Calculated properties

1. N2 on clean Ni(111), associative (non-dissociative) adsorption at 1.20 nm⁻²: RPBE shortest bond from adsorbate N to surface Ni 1.83 angstrom